Simulation summary

compound	symmetry	system	functional	remark	result
GeBrF	Pnma	-	HSE06	-	computed minimum direct band gap 4.09 eV
ordered ScMg0.75Zn0.25	P4/mmm	-	r²SCAN	-	compression modulus 57 GPa
Mg2AuInS4	Cm	(010) surface	r²SCAN	perhaps lowered by a distortion	surface energy σ 0.42 J m⁻²
Sc4S3	Cmmm	-	r²SCAN	-	ρ_calc 3.42 g/cm^3; energy above the convex hull of competing phases 10 meV atom⁻¹; cohesive energy (E_coh) 5.38 eV atom⁻¹; DOS(E_F) 0.47 per eV per atom